First-principles data

formula; case; functional; remark; result
H-terminated Si0.5Ge0.5(100)-(2×1) with one H per dimer atom; "etch step (*Si)Si(OH)3 + H2O(g) → *SiH + Si(OH)4(g) (H2O breaking the last Si-Si back bond; once the site has reacted with 2 H2O), at the Si that starts bonded to O at 1.63, O at 1.64, O at 1.64 and Si at 2.35 Å, whose 2.35 Å bond breaks, 1.22 nm² cell"; HSE06-D3(BJ)//r2SCAN+rVV10; "not checked against measurements; one random arrangement of the alloy"; adsorption energy before reaction (negative if bound) -0.41 eV
TiN(111) with a full monolayer of NH in the next-layer N positions; reaction N-H* + SiH2(NEt2)2 → N-SiH2(NEt2)* + HNEt2 (first ligand exchange), 0.93 nm² cell; r2SCAN+rVV10; not checked against measurements; "adsorption energy before reaction (negative if bound) -0.84 eV; reaction energy (from the separated reactants to the separated products) 0.41 eV; reaction energy (from the separated reactants to the separated products, at the best site found) -0.82 eV"
(101) face of α-cristobalite (SiO2) bearing 4.9 single silanols (≡Si–OH) per square nanometre; "reaction O-Sc(C5H5)2* + H2O → O-Sc(C5H5)(OH)* + CpH (co-reactant's ligand exchange; following O-H* + ScCp3 → O-Sc(C5H5)2* + CpH; the grafted Sc is bonded to one O and one OH of the surface), 1.63 nm² cell"; HSE06-D3(BJ)//r2SCAN+rVV10; "not checked against measurements; includes a rearrangement of the surface"; adsorption energy before reaction (negative if bound) -1.11 eV
α-AlF3 (01-12) surface with one additional AlF3 unit on it; "ligand transfer F* + AlCl(CH3)2 → CH3* + AlFCl(CH3), which hands CH3 to the added Al atom (originally bonded to 5 F; already with 1 CH3 in place of as many F), 1.92 nm² cell"; ωB97M-V//r2SCAN+rVV10; not checked against measurements; "adsorption energy before reaction (negative if bound) -2.19 eV; reaction energy (from the separated reactants to the separated products) 0.42 eV; reaction energy (from the separated reactants to the adsorbed products, before desorption) -2.51 eV; desorption energy of the gaseous product 2.94 eV"
GaSb (110) surface, otherwise clean; "reaction PH3(g) + Cl* → PH2* + HCl(g) (exchange with a surface group; the molecule's H atom bonds to the surface group's Cl atom, and the rest of the molecule stays on the surface) at a surface Ga atom, a neighbouring Sb bears H, 1.58 nm² cell"; ωB97M-V//r2SCAN+rVV10; not checked against measurements; "adsorption energy before reaction (negative if bound) -0.98 eV; reaction energy (from the separated reactants to the separated products) 0.75 eV; reaction energy (from the separated reactants to the adsorbed products, before desorption) 0.26 eV; desorption energy of the gaseous product 0.49 eV"
2 × 1 H-covered (001) surface of cubic 3C-SiC; reaction SiCl2(g) + H* → SiHCl2* (insertion in a surface bond) at a surface Si atom, 1.52 nm² cell; r2SCAN+rVV10; not checked against measurements; "adsorption energy before reaction (negative if bound) -0.45 eV; reaction energy (from the separated reactants to the product) -1.73 eV"
Ge(111) surface with each topmost Ge atom bonded to one H atom; etch step (*Ge)SiF3 + HF(g) → *GeH + SiF4(g) (HF breaking the last Si-Ge back bond), 1.25 nm² cell; HSE06-D3(BJ)//r2SCAN+rVV10 with a ωB97M-V cluster correction; not checked against measurements; "adsorption energy before reaction (negative if bound) -0.21 eV; reaction energy (from the separated reactants to the separated products) -1.04 eV; reaction energy (from the separated reactants to the adsorbed products, before desorption) -1.25 eV; desorption energy of the gaseous product 0.21 eV"
β-Si3N4(0001) with 6.0 NH2 and 6.0 NH per nm²; reaction N-H* + Ge(OMe)4 → N-Ge(OMe)3* + MeOH (first ligand exchange), 1.50 nm² cell; rev-vdW-DF2//r2SCAN+rVV10; not checked against measurements; "adsorption energy before reaction (negative if bound) -0.70 eV; reaction energy (from the separated reactants to the separated products) -0.35 eV; reaction energy (from the separated reactants to the separated products, at the best site found) -0.40 eV; reaction energy (from the separated reactants to the adsorbed products, before desorption) -0.62 eV; desorption energy of the gaseous product 0.27 eV"